At the PBE level, tetragonal HfVCSi (P4/mmm, no. 123) (on the lattice of HfZrCSi) shows a net moment of 0.22 μB per atom.
According to LAK, V3Co (Pm-3n) (on the lattice of V3Ir) has a net moment of 0.07 μB per atom.
According to LDA, cubic ZrV (Pm-3m, no. 221) has a net moment of 0.46 μB per atom.
According to LDA, tetragonal CoPtNiAl3 (P4mm, no. 99) (on the lattice of IrPtNiAl3) has a net moment of 0.04 μB per atom.
According to r2SCAN, B2 CoGa (Pm-3m, no. 221) (on the lattice of CoAl) has a net moment of 0.18 μB per atom.
At the vdW-DF2 level, trigonal V2CN (P3m1, no. 156) (on the lattice of Nb2CN) shows a net moment of 0.75 μB per atom.
At the PBEsol level, cubic TiIn3N4 (Pm-3m, no. 221) shows a net moment of 0.11 μB per atom.
At the LDA level, antiperovskite Ni3CdC (on the lattice of Ni3CdN) shows a net moment of 0.00 μB per atom.
According to PBEsol, hexagonal CsTiBr3 (P63/mmc, no. 194) (remark: doubtful) has a net moment of 0.28 μB per atom.
According to r2SCAN, cubic WNi (Pm-3m, no. 221) (on the lattice of WMo) has a net moment of 0.06 μB per atom.
According to RPBE, hexagonal NiSe (P63/mmc, no. 194) (on the lattice of NiS) has a net moment of 0.00 μB per atom.
At the revPBE level, cubic AgCNi3 (Pm-3m, no. 221) shows a net moment of 0.14 μB per atom.